DFT results

Formula	Case	Theory	Remark	E(+1/0) − E_V, with E_V of amorphous Al2O3 [eV]
V_O–2H complex near the interface of a-Al2O3 on a-SiO2	0.5 Å into the amorphous SiO2 from interface 1	TASK	one site in one model; a metastable level in HSE06; the passivant doesn't stay bonded at the defect; a nearby site is lower; a lower state of another sort isn't counted; the same calculation in HSE06 missed its lab check	0.23